{"formula": "orthorhombic InGa2Al", "sg": "Pmmm", "xc": "hybrid DFT (HSE06)", "remark": "doubtful: it includes the strain energy of another functional's geometry", "energy of formation [eV/atom]": 0.1}
{"formula": "orthorhombic Ba2ScAlO5", "sg": "Imma", "xc": "SCAN+rVV10", "remark": "doubtful: it includes the strain energy of another functional's geometry", "energy of formation [eV/atom]": -3.5}
{"formula": "monoclinic Ca2CdI6", "sg": "C2/m", "xc": "DFT (LDA)", "energy of formation [eV/atom]": -1.7}
{"formula": "Heusler TaRu2Al", "sg": "Fm-3m", "xc": "BEEF-vdW", "energy of formation [eV/atom]": -0.7}
{"formula": "Zr4Ta4Si3Ge", "sg": "Amm2", "xc": "DFT (r2SCAN)", "energy of formation [eV/atom]": -0.8}
{"formula": "orthorhombic Sr2AuCu", "sg": "Amm2", "xc": "DFT (r2SCAN)", "energy of formation [eV/atom]": -0.4}
{"formula": "HfTiSe4", "sg": "P2/m", "xc": "rVV10", "energy of formation [eV/atom]": -1.2}
{"formula": "monoclinic In2Ga2AsP2Sb", "sg": "P2", "xc": "PET-OMat-S (machine-learned potential)", "energy of formation [eV/atom]": -0.2}
{"formula": "tetragonal Ti5W3", "sg": "P4/mmm", "xc": "PET-OMAD-S (machine-learned potential)", "energy of formation [eV/atom]": 0.1}
{"formula": "tetragonal Hg2ZnSe2Te", "sg": "I-4m2", "xc": "DFT (LDA)", "energy of formation [eV/atom]": -0.3}
{"formula": "tetragonal Ba2LuO3Br", "sg": "P4/nmm", "xc": "GAM", "remark": "doubtful: it includes the strain energy of another functional's geometry", "energy of formation [eV/atom]": -2.6}
{"formula": "RuPt2AuAl2", "sg": "P-4m2", "xc": "optB86b-vdW", "energy of formation [eV/atom]": -0.2}
{"formula": "Mg2RuIn2Ga", "sg": "C2/m", "xc": "hybrid DFT (HSE06)", "energy of formation [eV/atom]": -0.1}
{"formula": "BaSrAsI", "sg": "R3m", "xc": "PET-OMat-S (machine-learned potential)", "energy of formation [eV/atom]": -1.5}
{"formula": "Sc3AgIn2", "sg": "P4/mmm", "xc": "hybrid DFT (HSE06)", "energy of formation [eV/atom]": -0.4}
{"formula": "orthorhombic In2TlAl2Sb5", "sg": "Imm2", "xc": "DFT (r2SCAN)", "energy of formation [eV/atom]": -0.2}